{"formula": "adsorbed CH3C(CH)CH2 on Mo(321)", "xc": "r2SCAN+rVV10//rev-vdW-DF2", "remark": "the same calculation in rev-vdW-DF2 missed its lab check", "formation energy ΔEf with respect to gaseous CH4 and H2 [eV]": 2.15}
{"formula": "amorphous InGaZnO4 of low density (4.75 g/cm³)", "case": "O atom (bonded to 3 Ga; 2.81 Å from the defect) at an O vacancy (charge 0; the missing O was bonded to 1 Ga and 2 Zn; nearest metals Ga at 1.5 Å, Zn at 1.7 Å, Zn at 2.8 Å, In at 3.1 Å and Ga at 3.6 Å)", "xc": "LAK on r2SCAN geometries", "remark": "such values missed their lab check; a learned potential made the glass", "C_Q(¹⁷O) [MHz]": 5.06}
{"formula": "Si0.5Ge0.5(100)-(2×1) with one H per dimer atom", "case": "etch step (*Ge)2SiF2 + HF(g) + H2O(g) → (*Ge)SiF3 + *GeH + H2O(g) (HF breaking the Si-Ge back bond, with H2O as the proton's relay; once the site has reacted with 1 HF), 1.22 nm² cell, Si site starting with 1.60 and 1.60 Å bonds to F and 2.37 and 2.37 Å bonds to Ge", "xc": "RPBE//r2SCAN+rVV10", "remark": "not checked against measurements; one random arrangement of the alloy", "combined adsorption energy of the two reactant molecules before reaction (negative = exothermic) [eV]": -0.11, "energy of the separated products relative to the separated reactants [eV]": -0.64, "ΔE_rxn (separated reactants → adsorbed products, before desorption) [eV]": -0.41, "product desorption energy [eV]": -0.23}
{"formula": "hexagonal gallium mononitride", "case": "V_Ga–V_N pair, charge +3, spin 3/2, about Cs symmetry, nucleus: Ga with 4 N at 1.94 to 1.95 Å, 3.51 Å from the atom with the most spin, mean of 2 alike", "xc": "DFT-HSE06", "remark": "a state with opposed spins is lower; the ground state is unsure; the isotropic part lacks core polarization", "Fermi contact term for ⁶⁹Ga [MHz]": -3.05, "anisotropic part (A∥ − a_iso)/2 of the ⁶⁹Ga hyperfine interaction [MHz]": 0.20}
{"formula": "I in place of one Ir atom 4.4 Å below the Ir(111) surface", "xc": "rev-vdW-DF2", "I height above the topmost atoms of the clean surface [Å]": -4.34, "distance of I from the ideal lattice position [Å]": 0.05, "minimum I–Ir interatomic distance [Å]": 2.77, "net Bader charge of I [e]": 0.57, "maximum host-atom displacement [Å]": 0.15}
{"formula": "gas-phase electron-impact dissociative ionization InFCl + e⁻ → F⁺ + InCl + 2e⁻", "xc": "ωB97M-V//ωB97X-D3(BJ)", "remark": "not checked against measurements", "0 K thermochemical threshold energy [eV]": 20.13}
{"formula": "P42/nmc-phase ZrO2 whose cation sites are 6.25% Ga and whose O sites are 1.56% vacant, the vacancies compensating the dopant", "case": "film constrained in plane to the (001) net of the polar phase, biaxially strained by +1%, own lowest-energy orientation, alloy modeled by one Zr30Ga2O63 SQS", "xc": "r2SCAN+rVV10", "remark": "not checked against measurements; the tetragonal cell is distorted, and is tetragonal only on average", "calculated energy band gap (counting any defect levels) [eV]": 4.2}
{"formula": "amorphous indium gallium zinc oxide with an atomic ratio of In:Ga:Zn = 3:1:2", "case": "interstitial H (charge 0; as H on metal; nearest metals Zn at 1.7 Å, Zn at 1.9 Å, Zn at 2.7 Å, In at 3.0 Å and Zn at 3.1 Å)", "xc": "DFT-r2SCAN", "remark": "not checked against measurements; a learned potential made the glass; the structure isn't a minimum in HSE06; this form is never the stable one in HSE06", "root-mean-square width of the entire electron spin resonance spectrum arising from indium, gallium and hydrogen hyperfine interactions [mT]": 17.1, "overall ESR hyperfine broadening from In, Ga and H nuclei (standard deviation σ, single dominant nucleus excluded) [mT]": 8.5, "spin participation ratio (as a fraction of a cell of about 170 atoms)": 0.041}